Calculated properties

[PBEsol on rescaled r²SCAN geometries (VASP)] carborundum (P6₃mc, hexagonal), B_C at the (0001) double Shockley stacking fault (2SSF) of type (6,2), 4H stacking, Zhdanov indices ordered towards the Si face, total charge -1 e (remark: not checked against measurements; uncertain by about 0.01 eV from the potential step across the fault): energy change on moving the guest from a bulk cubic site on its lower-energy side of the polar fault to the site nearest the fault plane (negative if bound) = 0.172 eV, energy change on moving the guest from a bulk cubic site on its lower-energy side of the polar fault to the lowest-energy site near the fault (negative if bound) = 0.109 eV
[r²SCAN + transition-state theory] oxygen vacancy in amorphous InGaZnO₄, structure 4, 168 atoms per cell (remark: a learned potential made the glass; not checked against measurements): Arrhenius E_a of defect diffusivity D, charge +2, 100–400 °C = 1.43 eV, log10 of the diffusion prefactor in cm²/s (charge +2, 100 to 400 °C) = -1.2
[r²SCAN on HSE06 geometries] monoclinic hafnium(IV) oxide (P2₁/c, monoclinic), point defect C_O, charge +3, spin 1/2, on the O site with 3 Hf at a mean 2.08 Å, about C1 symmetry, nucleus: O with 4 Hf at 2.12 to 2.28 Å, 2.52 Å from the atom with the most spin: ¹⁷O quadrupole coupling constant = -1.02 MHz, Voronoi spin population of the atom = 0.025 electrons
[HISS] O vacancy with added S near the amorphous HfO₂/amorphous In₃GaZn₂O₈ interface, within non-crystalline In₃GaZn₂O₈, 0.5 Å from interface no. 1 (remark: one site in one model; a lower structure may be missing; includes a wider rearrangement of the stack; not checked against measurements): binding energy E_b referenced to an isolated S atom, positive for a bound state, for the Fermi level at the valence band maximum of amorphous In₃GaZn₂O₈ = 6.58 eV, sulfur binding energy (positive when bound, relative to the free atom) for a midgap Fermi level in amorphous In₃GaZn₂O₈ = 3.39 eV